Computed values

## MgScZn in P-62m
DFT (PBEsol) results
ΔE_f: -0.22 eV per atom

## Cs4SeTe in R-3m
r2SCAN+D3(BJ) results
ΔE_f: -1.26 eV per atom

## Ag3TiAl4 in P4/mmm
MACE-MPA-0 (machine-learned potential) results
ΔE_f: -0.14 eV per atom

## La3Zn2Si in Cmmm
DFT (PBEsol) results
ΔE_f: -0.39 eV per atom

## NbRu5Si4 in P4/mmm
PET-MAD-S 1.6 (machine-learned potential) results
ΔE_f: -0.61 eV per atom

## TiAl3Co4 in Im-3m
AM05 results
remark: doubtful: it includes the strain energy of another functional's geometry
ΔE_f: -0.57 eV per atom

## GeHf3C3Sn in Amm2
BEEF-vdW results
ΔE_f: 0.23 eV per atom

## YAlPAs in R3m
r2SCAN+D3(BJ)-ATM results
ΔE_f: -0.89 eV per atom

## Al3Sb2As in Cm
MACE-MPA-0 (machine-learned potential) results
ΔE_f: -0.24 eV per atom

## Ti2GaN in R3m
LAK results
remark: doubtful: it includes the strain energy of another functional's geometry
ΔE_f: -1.20 eV per atom

## In5GaP4Sb2 in C222
MS2 results
remark: doubtful: it includes the strain energy of another functional's geometry
ΔE_f: -0.14 eV per atom

## TaWMoN3 in R3
LAK results
ΔE_f: -0.56 eV per atom

## Sr2TlTaO6 in Fm-3m
r2SCAN meta-GGA results
ΔE_f: -2.60 eV per atom

## PtSe in R3m
r2SCAN meta-GGA results
ΔE_f: -0.17 eV per atom

## ZrCu2Si2 in I4/mmm
DFT (PBEsol) results
ΔE_f: -0.55 eV per atom

## K2TaNbO6 in Cm
DFT (PBEsol) results
ΔE_f: -2.70 eV per atom

## ZrTiN2 in P-6
optB86b-vdW results
ΔE_f: -1.56 eV per atom

## AgYAl4 in Immm
SevenNet-l3i5 (machine-learned potential) results
remark: doubtful: it relaxed to a cell whose proportions differ from the given one's by over 8%
ΔE_f: -0.26 eV per atom

## TaMo2 in P4/mmm
DFT (PBEsol) results
ΔE_f: -0.15 eV per atom

## TiWC in I41md
optB86b-vdW results
ΔE_f: -0.45 eV per atom

## Cs2PbS2O8 in R-3m
DFT-LDA results
ΔE_f: -2.05 eV per atom

## HfZr3Cu2 in P4mm
HSE06 hybrid DFT results
ΔE_f: -0.13 eV per atom

## SrSiF6 in R-3
r2SCAN+D3(BJ)-ATM results
ΔE_f: -3.80 eV per atom

## Ca2SnI6 in C2/m
rVV10 results
ΔE_f: -1.62 eV per atom

## InAlTe2 in I4/mcm
DFT (PBEsol) results
ΔE_f: -0.34 eV per atom

## Cd2MgS2Te in P3m1
PBEsol+D3 results
ΔE_f: -0.75 eV per atom

## Ta4AuSiC2 in P-6m2
r2SCAN+SOC results
ΔE_f: -0.55 eV per atom

## Sc2GaAlN4 in P4/mmm
DFT (PBEsol) results
ΔE_f: -1.33 eV per atom

## WTi5C6 in P-6m2
DFT (PBEsol) results
ΔE_f: -0.22 eV per atom

## BeCuP in P63mc
HSE06 hybrid DFT results
remark: doubtful: it includes the strain energy of another functional's geometry
ΔE_f: -0.21 eV per atom

## Cd3Hg2SSe4 in R3m
PET-OMAD-S (machine-learned potential) results
ΔE_f: -0.43 eV per atom

## Sc4In2N in I4/mmm
SOGGA results
ΔE_f: -0.86 eV per atom